Simulation summary

Calculations on Rb5Cl2F3 [C2/m] with r2SCAN+rVV10 yield a field gradient Vzz (Cl) of 0.35 ×10²¹ V/m², a field gradient's asymmetry (Cl) of 0.51, a quadrupole coupling size (Cl) of 0.690 MHz and a highest NQR line (Cl) of 0.359 MHz. Calculations on Ba2Au3Sn4Bi [P-4m2] with r2SCAN yield a reflectance (450 nm) of 56 %, a reflectance (550 nm) of 57 %, a reflectance (633 nm) of 59 % and a reflectance (650 nm) of 59 %. With r2SCAN+U, we obtain for HgInNpI6 [P312] an energy above hull of 62 meV/atom and a density of 4.62 g/cm³. With r2SCAN+rVV10, we obtain for Rb3KBr4 [Cmmm] a volume of 38.9 Å³ per atom.